Calculated properties

According to HSE06 hybrid DFT, Sb on the Mg site (SbMg) (4-fold site) in tetragonal Mg$_2$TiO$_4$ (1-in-8 replacement) has a lattice constant a of 6.033 Å, a lattice parameter c of 8.525 Å, an average of the 4 shortest interatomic distances from the doping site of 2.107 Å and a relative change in mean atomic volume of 3.726 %.
At the r2SCAN+D3(BJ) level, Ti on the Sc site (TiSc) in ScBiSe$_3$ (R3m, No. 160) (25% Ti doping) shows a lattice constant a of 3.961 Å, a lattice parameter c of 28.65 Å, an average of the 6 shortest interatomic distances from the doping site of 2.672 Å and a relative change in mean atomic volume of -1.456 %.
At the r2SCAN meta-GGA level, Cd on the Al site (CdAl) (site 1 of 2) in In$_2$Ga$_2$Al$_3$Sb$_7$ (Imm2, No. 44) (1-in-6 replacement) shows a lattice constant a of 4.442 Å, a cell length b of 31.28 Å, a lattice parameter c of 6.265 Å, an average of the 4 shortest interatomic distances from the doping site of 2.786 Å and a relative change in mean atomic volume of 0.988 %.
At the r2SCAN meta-GGA level, Hf$_4$ZnGaN$_2$ (P$\bar{6}$m2, No. 187) shows a lattice constant a of 3.217 Å and a lattice parameter c of 13.78 Å.